DFT results

SrMoNiP2 [I-4m2]
functional: PET-OMat-S (machine-learned potential)
E_form: -0.8 eV atom⁻¹

Fe4Rh5Zn [P4/mmm]
functional: r2SCAN+rVV10
E_form: -0.3 eV atom⁻¹

Sb2Te3Se2 [Cm]
functional: SevenNet-l3i5+D3(BJ) (machine-learned potential)
remark: doubtful: it relaxed to a cell whose proportions differ from the given one's by over 8%
E_form: 0.0 eV atom⁻¹

Al4N2AsP [Cc]
functional: r2SCAN meta-GGA
E_form: -0.8 eV atom⁻¹

HfSiC2 [P63mc]
functional: DFT-LDA
remark: doubtful: it includes the strain energy of another functional's geometry
E_form: -0.1 eV atom⁻¹

YAgSSe [R-3m]
functional: PET-MAD-S 1.6 (machine-learned potential)
E_form: -1.5 eV atom⁻¹

ordered Ta1.25Nb0.75C [Cm]
functional: r2SCAN meta-GGA
E_form: -0.7 eV atom⁻¹

Y6MoO12 [R-3]
functional: DFT-LDA
remark: doubtful: it includes the strain energy of another functional's geometry
E_form: -3.7 eV atom⁻¹

Ba4TeI4 [C2/m]
functional: WC
remark: doubtful: it includes the strain energy of another functional's geometry
E_form: -1.8 eV atom⁻¹

CrMoAs2 [Pmc21]
functional: DFT (PBEsol)
E_form: -0.2 eV atom⁻¹

Al3BAs3P [Cm]
functional: DFT (PBEsol)
E_form: -0.3 eV atom⁻¹

ordered AuAsSe0.5S0.5 [Pc]
functional: vdW-DF3-opt2
remark: doubtful: it includes the strain energy of another functional's geometry
E_form: -0.1 eV atom⁻¹

Ba6Mg2In [Fmmm]
functional: PET-OMat-S (machine-learned potential)
E_form: -0.1 eV atom⁻¹

ordered Mg2RuAl0.5In0.5 [C2/m]
functional: PET-OMat-S (machine-learned potential)
E_form: -0.1 eV atom⁻¹

β-iron disilicide
functional: DFT-LDA
remark: doubtful: it includes the strain energy of another functional's geometry
E_form: -0.6 eV atom⁻¹
measured: formation enthalpy = -18.6 kcal/mol, or -0.269 eV/atom (298 K)

BaSrMgHgN [Pmmm]
functional: DFT-LDA
remark: doubtful: it includes the strain energy of another functional's geometry
E_form: -0.6 eV atom⁻¹

BaSrMgH6 [P3m1]
functional: r2SCAN+D3(BJ)
E_form: -0.6 eV atom⁻¹

AsPTe3 [C2/m]
functional: PET-MAD-S 1.6+D3(BJ) (machine-learned potential)
E_form: 0.1 eV atom⁻¹

Ba2SrWO6 [C2/m]
functional: r2SCAN meta-GGA
E_form: -3.0 eV atom⁻¹

La2Cu3Si [P63/mmc]
functional: vdW-DF-cx
remark: doubtful: it includes the strain energy of another functional's geometry
E_form: -0.3 eV atom⁻¹

Ta2MoN3 [P-6m2]
functional: PET-OMat-S (machine-learned potential)
E_form: -0.9 eV atom⁻¹

Ca2Ag [P-62m]
functional: DFT (PBEsol)
E_form: -0.2 eV atom⁻¹

ordered Sn0.375Si0.125Ge0.5C [Fmm2]
functional: PET-OMat-S (machine-learned potential)
E_form: 0.5 eV atom⁻¹

Y3Rh2Sn [P4/mmm]
functional: PET-OMAD-S (machine-learned potential)
E_form: -0.8 eV atom⁻¹

HfTi2Si2 [P4/mbm]
functional: DFT (PBEsol)
E_form: -0.8 eV atom⁻¹

CaFeC [P4/nmm]
functional: MACE-MPA-0 (machine-learned potential)
E_form: -0.2 eV atom⁻¹

ordered Mg0.4Zn0.6O [C2]
functional: MACE-MPA-0+D3(BJ) (machine-learned potential)
E_form: -2.1 eV atom⁻¹

Y4CoPd [C2/c]
functional: r2SCAN meta-GGA
E_form: -0.3 eV atom⁻¹

tungsten digermanide [I4/mmm]
functional: DFT-LDA
remark: doubtful: it includes the strain energy of another functional's geometry
E_form: 0.0 eV atom⁻¹

HfAs [Cmcm]
functional: r2SCAN meta-GGA
E_form: -1.1 eV atom⁻¹

Zn3Cd3S4Se2 [P1]
functional: PET-OMat-S (machine-learned potential)
E_form: -0.7 eV atom⁻¹

KAcSeTe [R3m]
functional: HSE06 hybrid DFT
E_form: -1.9 eV atom⁻¹